{"compound": "Ag2LaLiP2", "space_group": "P-3m1, no. 164", "system": "(10-10) face, 11.1 Å film", "method": "r2SCAN meta-GGA", "ionization potential (IP) [eV]": 4.62}